Simulation summary

BiFeO<sub>4</sub> (Cmmm) by r2SCAN+U => energy of a vacancy of O in a face 0.91 eV
Ni(HNO3)(NO3)2 (Cc) by r2SCAN+U+rVV10 => bulk modulus 22 GPa